Calculated properties

DFT-PBEsol predicts that RbAgCl2 [P4/mmm] has a lowest Γ-point phonon frequency excluding acoustic modes (imaginary reported as negative) of -102.6 cm-1.